Calculated properties

cubic VAlO$_4$ (F-43m), P = 6 GPa by DFT-LDA => theoretical E$_g$ 3.6 eV
NaMg4Sb3 (R-3m) by evGW0@r²SCAN => theoretical E$_g$ 1.3 eV
rhombohedral TiSi$_5$C$_6$ (R3) by DD-r²SCANH => theoretical E$_g$ 2.8 eV
rhombohedral FeLuO$_3$ (R-3c) by LAK => theoretical E$_g$ 0.4 eV [lab value: FeLuO3 (orthorhombic): optical gap 2.06 eV (powder, direct, UV-vis Tauc plot)]
orthorhombic Ta$_2$HfCN$_2$ (Immm) by HSE06 hybrid DFT => theoretical E$_g$ 0.0 eV
FeRuSi2 (P4/mmm) by WC => theoretical E$_g$ 0.0 eV
HgPtCl6 (C2/m), -3% uniaxial strain along [001] by rVV10 => theoretical E$_g$ 1.1 eV
rhombohedral PdGe (R-3m) by AM05 => theoretical E$_g$ 0.0 eV
CePtIn3 (I4mm) by HSE06 hybrid DFT => theoretical E$_g$ 0.0 eV
Cd6SeS3Te2 (C2), +1.2% shear strain between [100] and [010] by CAM-B3LYP => theoretical E$_g$ 4.1 eV
chalcopyrite ZnGeAs$_2$ (I-42d) by HSE06 hybrid DFT => theoretical E$_g$ 1.1 eV [lab value: band gap 1.16 eV (thermal gap, extrapolated to 0 K, conductivity)]
hexagonal Al$_3$Cu$_3$Rh$_2$ (P-62m) by HSE12s => theoretical E$_g$ 0.0 eV
half-Heusler LuNiSb (F-43m) by PBEsol+DMFT => theoretical E$_g$ 0.0 eV
tetragonal Pt$_5$IrNb$_2$ (I4/mmm) by HISS => theoretical E$_g$ 0.0 eV
zinc-blende GaAs, [110]–[001] shear strain: +0.75% by HSE06 hybrid DFT => theoretical E$_g$ 1.4 eV [lab value: unstrained GaAs (sphalerite, F-43m): band gap 1.43 eV (at Γ)]
tetragonal Cu$_2$PtMg (P4/mmm) by HSE06 hybrid DFT => theoretical E$_g$ 0.0 eV